DFT results

a-HfO₂ with a surface OH coverage of 6.7 per nm², (cyclopentadienyl)tris(dimethylamido)zirconium adsorbed on a full inhibitor layer of aniline (bound by aniline + OH* → C6H6N* + H2O; 4.2 per nm²), less one molecule per cell,, 1.19 nm² surface unit cell | transition-state theory on r2SCAN+rVV10 (remark: not checked against measurements; one patch of a glass that a learned potential made; with estimated vibrations) | log10(ν_des / s⁻¹) for desorption of the intact molecule at 250 °C 19.0